DFT results

Crystal; Symmetry; Theory; Result
NaMo3Te3; P63/m, #176; r2SCAN; atomic volume 25.1 A^3/atom
MgAl2ZrN4; I-4, #82; G0W0 from r2SCAN, before the exciton; calculated QP gap Eg (G₀W₀, no e–h interaction) 4.73 eV
NbSiAs; P4/nmm, #129; PBE; net magnetization 0.00 μB/atom
CsSrVO4; P21/m, #11; PBE; "volumetric mass density 3.67 g/cm^3; energy relative to the most stable decomposition products -21 meV per atom; E_coh 5.50 eV/atom"